Calculations on a (001)-oriented surface of monoclinic NbTaO$_5$ (P2$_1$/c) (terminated by 2 O over Nb, from the bulk band edges) with HSE06 hybrid DFT yield an electron affinity χ of 5.47 eV.
With HSE06 hybrid DFT, we obtain for the (201) surface of LiCa2C3H (P4/mbm) (ending in half a plane of H over C, from the bulk band edges) an electron affinity χ of 1.58 eV.
Calculations on a (001)-oriented surface of triclinic Ag$_2$Co$_3$P$_4$O$_{14}$ (P-1) (terminated by O over Ag, from the bulk band edges) with r2SCAN+U yield an electron affinity χ of 3.87 eV.
With HSE06 hybrid DFT, we obtain for the (101) surface of HfO2 (P42/nmc) (ending in O over O and 2 Hf, from the bulk band edges) an electron affinity χ of 1.86 eV. Measurements on HfO2 (phase not stated) find an electron affinity of 2.7 eV.
Calculations on a (001)-oriented surface of monoclinic InPO$_4$·2H$_2$O (terminated by H (out of OH$_2$) over OH (out of OH$_2$), O, O, P, InOH, O$_2$H, O$_2$H, InOH, P, O, O and OH$_2$, from the bulk band edges) with HSE06 hybrid DFT yield an electron affinity χ of 2.99 eV.
Calculations on a (100)-oriented surface of monoclinic SnI$_2$ (C2/m) (terminated by I over I and Sn, from the bulk band edges) with HSE06 hybrid DFT yield an electron affinity χ of 3.83 eV.
With r2SCAN meta-GGA, we obtain for the (112) surface of CsSbClF3 (I-42m) (ending in half a plane of Cl over 2 Cs, from the bulk band edges) an electron affinity χ of 1.96 eV.
Calculations on a (110)-oriented surface of monoclinic ScBiO$_3$ (C2/c) (terminated by half a layer of Sc over O, from the bulk band edges) with r2SCAN meta-GGA yield an electron affinity χ of 2.14 eV.
Calculations on a (001)-oriented surface of tetragonal ordered Mg$_{0.4}$Hg$_{0.2}$Zn$_{0.4}$Se (I-4m2) (terminated by half a layer of Hg over Se, from the bulk band edges) with r2SCAN+rVV10 yield an electron affinity χ of 4.19 eV.
With r2SCAN+U, we obtain for a (010)-oriented surface of double perovskite MnCoNd$_2$O$_6$ (terminated by O over O and Nd, from the bulk band edges) (remark: 4f levels left out) an electron affinity χ of 4.25 eV.
Calculations on a (010)-oriented surface of monoclinic RuSbTe (P2$_1$) (terminated by Te over Ru, from the bulk band edges) with r2SCAN meta-GGA yield an electron affinity χ of 4.06 eV.
With r2SCAN meta-GGA, we obtain for a (100)-oriented surface of orthorhombic CuRbO$_2$ (Cmcm) (terminated by CuRbO2 over CuRbO2, from the bulk band edges) an electron affinity χ of 2.86 eV.
With HSE06 hybrid DFT, we obtain for a (10-1)-oriented surface of monoclinic Co$_2$MgSrF$_8$ (P2/m) (terminated by F over F and 2 F, from the bulk band edges) an electron affinity χ of 2.09 eV.
With HSE06 hybrid DFT, we obtain for a (110)-oriented surface of cubic Cu$_3$CaO$_4$ (Pm-3n) (terminated by half a layer of CuO$_2$ over Cu, from the bulk band edges) an electron affinity χ of 4.10 eV.
With r2SCAN+U, we obtain for a (101)-oriented surface of tetragonal CrBaF$_4$ (I4/mcm) (terminated by F over Ba, from the bulk band edges) an electron affinity χ of 0.37 eV.
With r2SCAN+rVV10, we obtain for a (10-11)-oriented surface of rhombohedral ordered Ba$_{0.5}$Sr$_{0.5}$Te$_{0.5}$Se$_{0.5}$ (R3m) (terminated by half a layer of Ba over Te, from the bulk band edges) an electron affinity χ of 2.10 eV.
With HSE06 hybrid DFT, we obtain for a (010)-oriented surface of monoclinic V$_2$Ni$_2$O$_7$ (P2$_1$/c) (terminated by O (out of Ni$_2$O$_5$) over V, O, Ni$_2$O$_4$ (out of Ni$_2$O$_5$) and O, from the bulk band edges) an electron affinity χ of 5.01 eV.
Calculations on a (001)-oriented surface of orthorhombic Cu$_2$SO$_4$ (Fddd) (terminated by CuO$_2$ over S, from the bulk band edges) with HSE06 hybrid DFT yield an electron affinity χ of 2.99 eV.
With r2SCAN meta-GGA, we obtain for the (11-1) surface of Cu2Ga2TeSe3 (C2) (ending in Cu over GaSe2, from the bulk band edges) an electron affinity χ of 4.40 eV.
With HSE06 hybrid DFT, we obtain for the (001) surface of Cu3Ti2Ta2O12 (C2/m) (ending in 2 O over Cu2Ti2O2, from the bulk band edges) an electron affinity χ of 4.34 eV.
With r2SCAN meta-GGA, we obtain for the (100) surface of Ba2Si3O8 (P21/c) (ending in O over Ba, from the bulk band edges) an electron affinity χ of 1.17 eV.
With HSE06 hybrid DFT, we obtain for a (10-11)-oriented surface of trigonal Ca$_3$SeS$_2$ (P-3m1) (terminated by half a layer of Ca over S, Ca and Se, from the bulk band edges) an electron affinity χ of 1.75 eV.
With r2SCAN meta-GGA, we obtain for a (001)-oriented surface of monoclinic Y$_{15}$GdO$_{24}$ (C2) (terminated by YO$_2$ over O, 2 Y, O, YO$_2$, YO$_3$ and GdY, from the bulk band edges) an electron affinity χ of 0.69 eV.
Calculations on a (010)-oriented surface of triclinic AuAgF$_5$ (P-1) (terminated by half a layer of Au over F, from the bulk band edges) with HSE06 hybrid DFT yield an electron affinity χ of 7.11 eV.
With HSE06 hybrid DFT, we obtain for a (101)-oriented surface of tetragonal Ag$_2$BaSiSe$_4$ (I-42m) (terminated by half a layer of Ba over Se, from the bulk band edges) an electron affinity χ of 2.31 eV.
Calculations on a (2-10)-oriented surface of triclinic W$_2$CuLi$_2$O$_8$ (P-1) (terminated by O (out of CuO$_4$) over LiO$_2$, W, CuO$_3$ (out of CuO$_4$) and W, from the bulk band edges) with HSE06 hybrid DFT yield an electron affinity χ of 5.26 eV.
Calculations on a (001)-oriented surface of monoclinic CaP$_4$ (P2$_1$/c) (terminated by half a layer of Ca over P, from the bulk band edges) with r2SCAN meta-GGA yield an electron affinity χ of 2.97 eV.
Calculations on a (101)-oriented surface of tetragonal Y$_4$Si$_2$O$_7$S$_3$ (I4$_1$/amd) (terminated by half a layer of S over Si, from the bulk band edges) with HSE06 hybrid DFT yield an electron affinity χ of 2.61 eV.
With r2SCAN meta-GGA, we obtain for the (110) surface of AgCuIn2S4 (I-4) (ending in S over AgIn, from the bulk band edges) an electron affinity χ of 4.98 eV.
With r2SCAN+rVV10, we obtain for the (0001) surface of HgP2 (R3m) (ending in Hg over P, from the bulk band edges) an electron affinity χ of 4.57 eV.
With r2SCAN meta-GGA, we obtain for a (101)-oriented surface of tetragonal YPO$_4$ (terminated by Y over 2 O, from the bulk band edges) an electron affinity χ of -1.07 eV.
Calculations on the (001) surface of H-LaBO3 (P21/m) (ending in 2 O over La, from the bulk band edges) with r2SCAN meta-GGA yield an electron affinity χ of 1.02 eV.